Simulation summary

* ZnCd2Te3 in Cc, monoclinic, Sm at the Cd position, position 4a, x/a = 0, y/b = 0.08, z/c = 0: DFT-HSE06 (remark: 4f levels left out) (+/0) defect level above the top of the valence band 1.75 eV, (+/0) defect level below the bottom of the conduction band 0.01 eV
* hexagonal perovskite Nb4Ba5O15: DFT-r2SCAN dNN(Nb–O) 1.84 Å, dNN(Ba–O) 2.72 Å
* Sc2TeS2 in Immm, orthorhombic, Cl at the S position, optimal growth conditions for forming the defect: r2SCAN+rVV10 with HSE06 band edges (remark: further charges may be stable) defect formation energy at the valence band maximum (q = +1) -0.55 eV, defect formation energy at the valence band maximum (q = 0) 0.95 eV
* GaSc3Te6 in Cmc2_1, orthorhombic, Sc self-interstitial: DFT-HSE06 (remark: further charges may be stable) (3+/2+) defect level above the top of the valence band 0.18 eV, (3+/2+) defect level below the bottom of the conduction band 0.88 eV, (2+/+) defect level above the top of the valence band 0.75 eV, (2+/+) defect level below the bottom of the conduction band 0.30 eV